DFT results

According to r²SCAN, C2HgLa2 (space group #15) has a mean La Bader volume of 23.3 Å³, a mean Hg Bader volume of 37.0 Å³ and a mean C Bader volume of 14.7 Å³.
At the r²SCAN level, FeS14Si2Y6 (space group #143) shows a mean Y Bader volume of 14.5 Å³, a mean Fe Bader volume of 10.8 Å³, a mean Si Bader volume of 5.3 Å³ and a mean S Bader volume of 26.2 Å³.